Calculated properties

| crystal | space group | system | method | remark | result |
|---|---|---|---|---|---|
| Li2PtO3 (lithium platinate) | Fddd | (010) surface plane | r2SCAN | - | E_vac − E_VBM 5.1 eV |
| MgCdSb4 | F222 | temperature: 600, bands: hse06, carriers: electrons, doping: 19 | phonons at Γ and the response to a field (r²SCAN+rVV10) | - | DC dielectric constant specified in the AMSET settings 20.3; effective polar optical phonon energy 13 meV |
| Ca7Pd3O12 | C2 | gap: HSE06, wavelength: 190, period: 100, width: 30, height: 150 | Meep, on r²SCAN with the gap of HSE06 | - | wire-grid extinction ratio (ER) at λ = 190 nm 43.4 dB; WGP transmission T (λ = 190 nm) 26 % |
| Si2As2O7 | C2 | - | r2SCAN | - | bulk modulus 16 GPa |
| Na2Al4O7 | P-1 | - | HSE06 | - | calculated smallest valence-to-conduction band separation at the same k-point 5.75 eV |
| ScZr2Ti3CuTe2 | Amm2 | element: Te | r²SCAN+rVV10, harmonic | - | lowest Γ-point optical phonon frequency (r2SCAN, negative if imaginary) 108 cm^-1; ω_max(Γ) (r2SCAN, no LO-TO splitting) 273 cm^-1; lowest wavenumber of the cell-doubling phonons calculated with r2SCAN (negative if imaginary) 74 cm^-1; frequency of the most unstable phonon mode from r2SCAN (negative, or 0 if all modes are stable) 0 cm^-1; highest r2SCAN phonon frequency 301 cm^-1; avg. phonon freq. (DFT, r2SCAN) 178 cm^-1 |
| BaSrPH | P21/c | (011) surface plane | r²SCAN+rVV10 | perhaps lowered by a distortion | surface formation energy 0.6 J/m^2 |
| Sr3NdO4 | Pm-3m | (210) surface plane | r2SCAN | - | surface formation energy 0.9 J/m^2 |